formula  space group  system  method  remark  result  lab value
Sr2SiGeF2  Cm, no. 8  -  HSE06  -  density 4.223 g/cm³; mean distance to the nearest neighbour 2.504 Å; mean distance from Ge to its 3 nearest neighbours 2.513 Å; mean distance from Si to its 3 nearest neighbours 2.513 Å  -
wurtzite-stannite Cu2CdSiSe4  -  As-on-Cu substitution, substitution level 1/8  HSE06  -  calculated widest gap near the Fermi level 1.349 eV; calculated gap between filled and empty levels 1.349 eV  -
ZrSiSe4  I41/a, no. 88  -  WC  -  calculated band gap 0.0 eV  -
ordered CoGe0.2Si0.8  P4/m, no. 83  (110) surface, t_film = 13.6 Å  r2SCAN  -  mean distance to the nearest neighbour 2.290 Å; distance between the film's outermost nuclei 13.21 Å; shortest distance between two atoms 2.247 Å  -
Cu5Sn  Cmmm, no. 65  (100) surface, t_film = 5.7 Å  PBEsol  -  calculated band gap 0.0 eV  bulk Cu5Sn (phase not stated): band gap 0 eV (metallic, no gap)
Pb4S3Te  Amm2  neutral Pb vacancy (site 1 of 3), 32-atom cell, from the pure elements  r2SCAN  -  formation energy 2.4 eV  -
TiHf2NbTe8  P1, no. 1  P-on-Te substitution (site 8 of 8), substitution level 1/16  LDA  doubtful: it includes the strain energy of another functional's geometry  substitution energy 0.3 eV  -
PtGeTe  P213  neutral Ge vacancy, 24-atom cell  HSE06  -  calculated widest gap near the Fermi level 0.429 eV; calculated gap between filled and empty levels 0.429 eV  -
Cs2KMoBr4Cl2  I4/mmm, no. 139  -  r2SCAN  doubtful  hole mass (harmonic mean over directions) 2.913 m_e  -
NiAs-type aluminum phosphide  -  Te-on-P substitution, substitution level 1/18  vdW-DF-C09  -  density of states within about 0.4 eV of the Fermi level 0.103 states/eV per atom  -
CsLaSTe  R3m, no. 160  (11-20) surface, t_film = 6.7 Å  HSE06  -  calculated band gap 2.2 eV  -
TiTa4Nb5  P4/mmm  (101) surface, 9.6 Å film  MGGAC  -  work function 3.7 eV  -